DFT results

1. clean TiN(100), surface N atom (bonded to 5 Ti, and to Hf of the adsorbate; 0.1 Å above the adsorbate-free surface's top heavy atom) beside the adsorbed product of the step Hf(NMe2)3* → Hf(NMe2)2* + NMe2* (earlier: Hf(NMe2)4 dissociates at its bond to NMe2), at a coverage of 0.86/nm²: r2SCAN ΔSCF on r2SCAN+rVV10 geometries (remark: its lab check passed, but had no case like this; the program warned about the relaxation's electronic state; the product may have lower forms) N 1s binding energy (referenced to the Fermi level, calibrated to one measured line) 397.18 eV, N 1s binding energy shift relative to the substrate peak -0.04 eV, N 1s BE shift from the substrate line (initial-state part only) -0.13 eV, screening component of the substrate-referenced nitrogen 1s binding-energy shift 0.09 eV
2. surface of dried amorphous SiO2, with exposed Si atoms under strain and 1.4 free OH per square nanometre, N atom (bonded to 2 C and Zr, and to Si of the surface; one of 2 alike) of intact adsorbed ZrCp(NMe2)3, at a coverage of 0.69/nm²: PBEsol ΔSCF on r2SCAN+rVV10 geometries (remark: its lab check passed, but had no case like this; one small patch, and a learned potential made the glass; the surface is metastable, as it has a lower form; partly dissociated, with a bond stretched by over 18%; at best metastable, as a reacted form is lower) binding energy E_b of the nitrogen 1s level with respect to the vacuum level of the surface without adsorbates (calibrated to one measured line) 405.15 eV